{"compound": "Mo2Se7TeW2", "space_group": "P3m1", "method": "r2SCAN+rVV10", "remark": "doubtful: it includes the strain energy of another functional's geometry", "formation energy per atom [eV atom⁻¹]": -0.6}
{"compound": "CdS2Se2Zn3", "space_group": "P3m1", "system": "-3.6% biaxial strain in the (0001) plane, other dimensions held", "method": "GLLB-SC", "electron effective mass [m_0]": 0.15}
{"compound": "CdSn3S4", "space_group": "R-3m", "system": "-1.5% uniaxial strain along [0001]", "method": "PET-MAD-S 1.6 (machine-learned potential)", "strain energy [meV atom⁻¹]": 0.785, "uniaxial stress (+ tensile, − compressive) [GPa]": -0.741}
{"compound": "O6Pb2SbV", "space_group": "Pmm2", "method": "revPBE", "remark": "doubtful: it includes the strain energy of another functional's geometry", "formation energy per atom [eV atom⁻¹]": -1.3}